DFT results

Within EAM (force field), the (100) surface of η2-AlCu (C2/m) (3.9 Å film) is found to have an E_surf of 1.2 J m-2.
Within GGA-PBE, the (11-20) surface of wurtzite GaP (P63mc) (5.8 Å film) is found to have a mean nearest-neighbour (NN) spacing of 2.352 Å, an extent of the slab's atomic coordinates along the surface normal of 4.254 Å and a minimum nearest-neighbour distance of 2.323 Å.
As substituting for Se (site 1 of 4) in W3MoSe8 (P-6m2) (1 in 24) was studied in PBE+D3(BJ), where its calculated largest energy gap near the Fermi level equals 0.478 eV and its calculated energy of the lowest unoccupied state relative to the highest occupied state equals 0.000 eV.
A neutral N vacancy in Hf3C2N (Immm) (30-atom cell, from the pure elements) was studied in GGA-PBEsol, where its formation energy E_f equals 3.7 eV.
the tetragonal Be3Ni (100) surface (No. 139) (4.7-Å-thick slab) was studied in r²SCAN (remark: doubtful: it includes the strain energy of another functional's geometry), where its E_surf equals 2.5 J m-2.
Within GGA-PBE, monoclinic K4AgAuBi2 (No. 12) is found to have a highest zone-center phonon frequency of the computed cell of 155.9 cm⁻¹, a mixing energy relative to K2AgBi and K2AuBi in the Cmcm structure of -0.210 meV/atom, a hole effective mass (harmonic mean over directions) of 1.151 mₑ, a VRH shear modulus G of 7.35 GPa, a Hill Young's modulus EH of 19.00 GPa and a Poisson's ratio (Voigt–Reuss–Hill average) of 0.292.
Within r²SCAN, Ga substituting for Si (next to 4 Ge) in Ge3Si2C (P3m1) (1 in 8) is found to have a ΔE_sub of 0.1 eV.
rhombohedral Mg2In3GaO8 (No. 166) was studied in GGA-PBE, where its enthalpy of formation equals -1.9 eV/atom.
Within GGA-PBEsol, orthorhombic HfMoN2 (No. 58) is found to have an a-axis length of 5.028 Å, a lattice constant b of 5.736 Å, a c-axis lattice parameter of 2.968 Å, a volumetric mass density of 11.74 g/cm3, a mean nearest-neighbour (NN) spacing of 2.216 Å and a minimum nearest-neighbour distance of 2.215 Å.
orthorhombic Al3AsSb2 (No. 44) was studied in DFT-LDA, where its electron effective mass m* equals 0.35 mₑ.
Ta at the Ti position (TaTi) (site 1 of 2) in monoclinic HfWTi2O8 (No. 6) (1 out of 8) was studied in DFT-LDA (remark: doubtful: it includes the strain energy of another functional's geometry), where its ΔE_sub equals 1.0 eV.
Within PET-OMAD-S+D3(BJ) (machine-learned potential), the beta-gallium(III) selenide (010) surface (18.0-Å-thick slab) is found to have an E_surf of 0.6 J m-2.
rhombohedral CuCdSn2O6 (No. 146) was studied in GGA-PBE (remark: doubtful: a missing or small moment may come from starting with too little spin, or none), where its total magnetic moment per atom equals 0.0 Bohr magnetons per atom.
Within GGA-PBE, Ga at the Mn position (GaMn) in rhombohedral manganese selenide (No. 166) (1 out of 14) is found to have an a-axis length of 3.819 Å, a c-axis lattice parameter of 9.381 Å, an average of the 6 shortest interatomic distances from the doping site of 2.757 Å and a relative change in mean atomic volume of 0.496 %.
tetragonal ScAg2 (No. 139) was studied in PET-OMAD-S (machine-learned potential), where its enthalpy of formation equals -0.3 eV/atom.
Within PET-OMAD-S (machine-learned potential), the neutral Ta vacancy (VTa) (4-fold site) in orthorhombic Ta5Ge3 (No. 69) (32-site supercell, μ_Ta at the Ta-rich limit) is found to have a formation energy E_f of 1.7 eV.